Simulation summary

Calculations on Th3N4 in R-3m (at 600 K) with DFT-r2SCAN yield a lattice thermal conductivity (a) of 3.0 W/(m K), a lattice thermal conductivity (b) of 3.0 W/(m K) and a lattice thermal conductivity (c) of 2.4 W/(m K).
Calculations on YScSi₂O₇ in C2 (temperature: 600 K) with DFT-r2SCAN yield a lattice thermal conductivity (a) of 4.3 W/(m K), a lattice thermal conductivity (b) of 3.2 W/(m K) and a lattice thermal conductivity (c) of 3.9 W/(m K).